Calculated properties

[DFT (PBEsol)] Ta₄N₃ (space group I4/mmm, tetragonal), under uniaxial strain of +1.6% in the [001] direction: calculated band-gap energy = 0.00 eV
[HSE06 hybrid DFT] Ag2CdSiS2Te2 (space group Fmm2): calculated band-gap energy = 0.88 eV